L21 Ni2TaGa, crystal structure from r2SCAN by HSE06 (remark: the lattice has imaginary phonons at 295 K in one or more functionals) -> Sharvin conductance per unit area through the (001) plane 0.526 ×10¹⁵ S/m², Sharvin conductance per unit area through the (110) plane 0.553 ×10¹⁵ S/m², Sharvin conductance per unit area through the (111) plane 0.576 ×10¹⁵ S/m²
orthorhombic Zr-Cu-Sn compound ZrCuSn in Pnma, r2SCAN-relaxed structure, b < a < c by r²SCAN -> Sharvin conductance per unit area through the (111) plane 0.342 ×10¹⁵ S/m²
α-BaAl2Ge2, r2SCAN-relaxed structure, b < a < c by r2SCAN+SOC (remark: its Fermi surface is small, so slight doping could change this greatly) -> Sharvin conductance per unit area through the (111) plane 0.0326 ×10¹⁵ S/m²
orthorhombic Sc-Pt-Ga compound ScPtGa in Pnma, r2SCAN-relaxed structure, b < a < c by PBEsol -> Sharvin conductance per unit area through the (111) plane 0.589 ×10¹⁵ S/m²